DFT results

## Sc8Ru2In (Imm2, no. 44)
DFT-r2SCAN results
elastic stiffness constant C44: 14.3 GPa
elastic stiffness constant C55: 32.7 GPa
elastic stiffness constant C66: 38.9 GPa

## Tm(SeO3)F (P2_1/c, no. 14)
DFT-r2SCAN results
elastic stiffness constant C11: 234 GPa
elastic stiffness constant C12: 37.8 GPa
elastic stiffness constant C13: 33.4 GPa
elastic stiffness constant C22: 127 GPa
elastic stiffness constant C23: 37.0 GPa
elastic stiffness constant C33: 146 GPa

## C5H13N3O5 (P2_1, no. 4)
r2SCAN+rVV10 results
elastic stiffness constant C46: 0.8 GPa

## Ni2Mn3Fe(PO4)6 (P1)
r2SCAN+U results
elastic stiffness constant C24: -12.2 GPa
elastic stiffness constant C25: 7.9 GPa
elastic stiffness constant C26: -25.0 GPa
elastic stiffness constant C34: -13.1 GPa
elastic stiffness constant C35: -14.0 GPa
elastic stiffness constant C36: -8.4 GPa

## Ba2CaPt2 (Immm, no. 71)
DFT-r2SCAN results
remark: elastically unstable
elastic stiffness constant C44: -1.5 GPa
elastic stiffness constant C55: 23.3 GPa
elastic stiffness constant C66: 20.3 GPa

## delta-Er2S3 (P21/m)
DFT-r2SCAN results
elastic stiffness constant C46: 0.0 GPa

## HgBeTe2 (I-42d, no. 122)
r2SCAN+rVV10 results
elastic stiffness constant C11: 75.9 GPa
elastic stiffness constant C12: 41.6 GPa
elastic stiffness constant C13: 40.5 GPa
elastic stiffness constant C33: 68.4 GPa
elastic stiffness constant C44: 32.1 GPa
elastic stiffness constant C66: 34.8 GPa

## BaCoTe2O8 (C2/m, no. 12)
r2SCAN+U results
elastic stiffness constant C46: -13.1 GPa

## CrSnSe4 (C2/m)
r2SCAN+rVV10 results
elastic stiffness constant C46: -6.2 GPa

## Co4MnSe8 (F-43m, no. 216)
DFT-r2SCAN results
elastic stiffness constant C11: 98.3 GPa
elastic stiffness constant C12: 51.8 GPa
elastic stiffness constant C44: 35.9 GPa

## Ti9O2N4 (P-3c1)
DFT-r2SCAN results
elastic stiffness constant C11: 428 GPa
elastic stiffness constant C12: 129 GPa
elastic stiffness constant C13: 137 GPa
elastic stiffness constant C33: 420 GPa
elastic stiffness constant C44: 128 GPa
elastic stiffness constant C14: 6.5 GPa

## Mn2SnCl6 (P-31m, no. 162)
r2SCAN+U+rVV10 results
elastic stiffness constant C11: 65.6 GPa
elastic stiffness constant C12: 36.0 GPa
elastic stiffness constant C13: 32.4 GPa
elastic stiffness constant C33: 48.9 GPa
elastic stiffness constant C44: 18.4 GPa
elastic stiffness constant C15: -7.4 GPa

## yttrium calcium oxyborate (Ca4YO(BO3)3) (Cm, no. 8)
DFT-r2SCAN results
elastic stiffness constant C46: 5.5 GPa

## Ba2MgPd2Al (Ibam, no. 72)
r2SCAN+rVV10 results
elastic stiffness constant C11: 46.8 GPa
elastic stiffness constant C12: 16.1 GPa
elastic stiffness constant C13: 26.4 GPa
elastic stiffness constant C22: 17.1 GPa
elastic stiffness constant C23: 16.4 GPa
elastic stiffness constant C33: 36.0 GPa

## MnFeRuGa (Cm, no. 8)
DFT-r2SCAN results
elastic stiffness constant C11: 267 GPa
elastic stiffness constant C12: 130 GPa
elastic stiffness constant C13: 83.2 GPa
elastic stiffness constant C22: 277 GPa
elastic stiffness constant C23: 93.5 GPa
elastic stiffness constant C33: 313 GPa

## CaYPt2Ga4 (Amm2, no. 38)
DFT-r2SCAN results
elastic stiffness constant C11: 127 GPa
elastic stiffness constant C12: 99.3 GPa
elastic stiffness constant C13: 48.6 GPa
elastic stiffness constant C22: 189 GPa
elastic stiffness constant C23: 77.3 GPa
elastic stiffness constant C33: 148 GPa

## AgBiO2 (P2_1/m, no. 11)
r2SCAN+rVV10 results
elastic stiffness constant C44: 13.2 GPa
elastic stiffness constant C55: 19.2 GPa
elastic stiffness constant C66: 9.1 GPa
elastic stiffness constant C15: 1.4 GPa
elastic stiffness constant C25: -3.9 GPa
elastic stiffness constant C35: -15.9 GPa

## K2TcF6 (P-3m1)
DFT-r2SCAN results
elastic stiffness constant C11: 62.7 GPa
elastic stiffness constant C12: 22.7 GPa
elastic stiffness constant C13: 20.5 GPa
elastic stiffness constant C33: 48.3 GPa
elastic stiffness constant C44: 13.7 GPa
elastic stiffness constant C14: -2.4 GPa

## monoclinic lanthanum disulfide
DFT-r2SCAN results
elastic stiffness constant C11: 143 GPa
elastic stiffness constant C12: 54.6 GPa
elastic stiffness constant C13: 43.6 GPa
elastic stiffness constant C22: 118 GPa
elastic stiffness constant C23: 44.0 GPa
elastic stiffness constant C33: 122 GPa

## LaNiIn (P-62m, no. 189)
DFT-r2SCAN results
elastic stiffness constant C11: 103 GPa
elastic stiffness constant C12: 52.8 GPa
elastic stiffness constant C13: 71.6 GPa
elastic stiffness constant C33: 97.4 GPa
elastic stiffness constant C44: 41.8 GPa

## Cs2LiRhH6 (P-3m1)
DFT-r2SCAN results
elastic stiffness constant C11: 34.6 GPa
elastic stiffness constant C12: 14.0 GPa
elastic stiffness constant C13: 0.7 GPa
elastic stiffness constant C33: 60.4 GPa
elastic stiffness constant C44: 5.9 GPa
elastic stiffness constant C14: 1.8 GPa

## RbSb (P21/c)
r2SCAN+rVV10 results
elastic stiffness constant C44: 7.4 GPa
elastic stiffness constant C55: 7.5 GPa
elastic stiffness constant C66: 3.7 GPa
elastic stiffness constant C15: 4.5 GPa
elastic stiffness constant C25: -2.3 GPa
elastic stiffness constant C35: -4.2 GPa

## ZnInGaSe3S (P1)
r2SCAN+rVV10 results
elastic stiffness constant C45: 0.4 GPa
elastic stiffness constant C46: 0.1 GPa
elastic stiffness constant C56: 0.2 GPa

## delta-yttrium sulfide
DFT-r2SCAN results
elastic stiffness constant C44: 39.4 GPa
elastic stiffness constant C55: 35.1 GPa
elastic stiffness constant C66: 24.6 GPa
elastic stiffness constant C15: -0.2 GPa
elastic stiffness constant C25: -0.7 GPa
elastic stiffness constant C35: 1.3 GPa